Simulation summary

compound  functional  remark  formation energy w.r.t. Mo(s) + HF(g) + PH<sub>3</sub>(g) + H<sub>2</sub>(g) [eV]
Mo(PF<sub>3</sub>)<sub>4</sub> on Mo/N-terminated β-Mo<sub>2</sub>N(001)  optB88-vdW//rev-vdW-DF2  the same calculation in rev-vdW-DF2 missed its lab check; some starts fell apart, so it may be short-lived  -10.75